First-principles data

Calculations on Ag5Au5Ba2 (space group No. 47) with MACE-MPA-0 (machine-learned potential) yield a compression modulus of 63 GPa.
With PET-OMat-S (machine-learned potential), we obtain for Fe2Rh8PtAuGa4 (space group I4/mmm) a compression modulus of 184 GPa.
With SevenNet-0 (machine-learned potential), we obtain for Ag5Au3 (space group No. 119) a compression modulus of 101 GPa.
Calculations on Nb2RuTe4 (space group C2/m) with SevenNet-l3i5 (machine-learned potential) yield a compression modulus of 80 GPa.
With PET-OMat-S (machine-learned potential), we obtain for Si5Ge3N16 (space group P-1) a compression modulus of 285 GPa.
With r2SCAN+D3(BJ), we obtain for Hf2S6Zr (space group No. 162) a compression modulus of 39 GPa.
Calculations on Ba2Ta15O32 (space group R-3) with r²SCAN yield a compression modulus of 146 GPa.
With r²SCAN, we obtain for ordered CoGa0.75Al0.25 (space group No. 123) a compression modulus of 202 GPa.
With MACE-MPA-0 (machine-learned potential), we obtain for BiCsK3O12Ta3 (space group No. 166) a compression modulus of 137 GPa.
With MACE-MPA-0 (machine-learned potential), we obtain for Co4Cu (space group No. 187) a compression modulus of 180 GPa.
Calculations on AgCuNiSn (space group No. 11) with MACE-MPA-0 (machine-learned potential) yield a compression modulus of 100 GPa.
Calculations on Al4BaS4Se4Sr (space group No. 21) with r²SCAN yield a compression modulus of 35 GPa.
Calculations on MoNi2Zn (space group P4/mmm) with PBEsol yield a compression modulus of 210 GPa.
With HSEsol, we obtain for AuCu2La (space group No. 63) a compression modulus of 81 GPa.
Calculations on HgP2 (space group No. 33) with SevenNet-l3i5 (machine-learned potential) yield a compression modulus of 59 GPa.
With HSE03, we obtain for CaLa3Te4 (space group No. 194) a compression modulus of 52 GPa.
With PET-MAD-S 1.6 (machine-learned potential), we obtain for F4Fr2Mg (space group No. 139) a compression modulus of 13 GPa.
With PBEsol, we obtain for Rb2Se2Te (space group No. 36) a compression modulus of 19 GPa.
With MACE-MPA-0 (machine-learned potential), we obtain for AgAuMgY (space group No. 139) a compression modulus of 58 GPa.
With PBEsol, we obtain for Be2Ge2PSbAs2 (space group C2) a compression modulus of 73 GPa.
Calculations on Hf2Nb4C3 (space group C2/m) with PET-OMat-S (machine-learned potential) yield a compression modulus of 174 GPa.
With r²SCAN, we obtain for Fe6In2PbSn3 (space group No. 44) (remark: not the ground state) a compression modulus of 81 GPa.
With HSE06, we obtain for Zr6TiBi2 (space group P-62m) a compression modulus of 100 GPa.
Calculations on CuMoTi6 (space group No. 139) with PBEsol yield a compression modulus of 135 GPa.